Simulation summary

Crystal & System & Theory & Remark & Energy with respect to surface-adsorbed N [eV] \\
\hline
N at a subsurface interstitial site of Al-terminated Al3Ta(110) & N coverage 4.3 atoms/nm² (3 per cell), most weakly bound atom at its most stable subsurface site within 2.15 Å of the surface, the rest staying adsorbed & BEEF-vdW on rescaled rev-vdW-DF2 geometries & the same calculation in rev-vdW-DF2 missed its lab check on pure metals & 0.13 \\
N at a subsurface interstitial site of Si-terminated NbSi2(10-12) & least tightly bound of 10 adsorbed N per cell (9.8 per nm²), incorporated at its most favorable site 2.15 to 4.3 Å into the slab, with the others kept on the surface & RPBE on rescaled rev-vdW-DF2 geometries & the same calculation in rev-vdW-DF2 missed its lab check on pure metals; the layer reconstructs the surface, and other reconstructions may be lower & 1.13 \\
subsurface N interstitial in Mo(111) & least tightly bound of 5 adsorbed N per cell (9.7 per nm²), incorporated at its most favorable site 2.15 to 4.3 Å into the slab, with the others kept on the surface & RPBE on rescaled rev-vdW-DF2 geometries & the same calculation in rev-vdW-DF2 missed its lab check on pure metals; the layer reconstructs the surface, and other reconstructions may be lower & 1.31 \\
subsurface interstitial N under the Si/Ti-terminated C54-TiSi2(131) surface & axes a < b < c, the most weakly bound atom of an adsorbed layer of 9.5 N atoms/nm² (7 per cell), with the others left on the surface, most stable site up to 2.15 Å deep & rev-vdW-DF2 & this method missed its lab check on pure metals; the layer reconstructs the surface, and other reconstructions may be lower & -0.37 \\
subsurface N_i below the stepped Ru(10-15) surface & least tightly bound of 5 adsorbed N per cell (4.9 per nm²), incorporated at its most favorable site 2.15 to 4.3 Å into the slab, with the others kept on the surface & BEEF-vdW on rescaled rev-vdW-DF2 geometries & the same calculation in rev-vdW-DF2 missed its lab check on pure metals & 2.53 \\
N at a subsurface interstitial site of Sc-terminated ScSi(010) & axes c < a < b, the most weakly bound atom of an adsorbed layer of 10.3 N atoms/nm² (6 per cell), with the others left on the surface, most stable site up to 2.15 Å deep & RPBE on rescaled rev-vdW-DF2 geometries & the same calculation in rev-vdW-DF2 missed its lab check on pure metals & 0.28 \\